{"formula": "NiPd", "sg": "R-3m", "case": "lattice fixed to that of CoNi", "xc": "r2SCAN", "net magnetic moment [μB per atom]": 0.52}
{"formula": "CuCdO2", "sg": "R3m", "case": "+0.5% [0001] uniaxial strain", "xc": "LDA", "net magnetic moment [μB per atom]": 0.00}
{"formula": "NiMnF4", "sg": "Cmmm", "case": "-1% (001) biaxial strain", "xc": "PBEsol", "net magnetic moment [μB per atom]": 0.50}
{"formula": "Hg2MnS3", "sg": "I-4m2", "case": "+1.5% (100) biaxial strain", "xc": "PBEsol", "net magnetic moment [μB per atom]": 0.00}
{"formula": "CoFeGd3", "sg": "C2/m", "xc": "PBE+U", "net magnetic moment [μB per atom]": 4.14}
{"formula": "CoAg2Cu", "sg": "P2/m", "xc": "PBEsol", "net magnetic moment [μB per atom]": 0.38}
{"formula": "MnPbSr2O6", "sg": "P-3m1", "xc": "PBE0", "remark": "not the ground state", "net magnetic moment [μB per atom]": 0.30}
{"formula": "LiMnF4", "sg": "I41/amd", "xc": "PBE", "remark": "not the ground state", "net magnetic moment [μB per atom]": 0.67}
{"formula": "CoPS3", "sg": "C2/m", "xc": "LDA", "net magnetic moment [μB per atom]": 0.00}
{"formula": "CoTi", "sg": "Pm-3m", "xc": "r2SCAN", "net magnetic moment [μB per atom]": 0.45}
{"formula": "MnNaH3", "sg": "Pm-3m", "case": "-1.5% (111) biaxial strain", "xc": "MS2", "remark": "not the ground state", "net magnetic moment [μB per atom]": 0.00}
{"formula": "ZrFe2SrO6", "sg": "P4/mmm", "xc": "PBEsol", "net magnetic moment [μB per atom]": 0.53}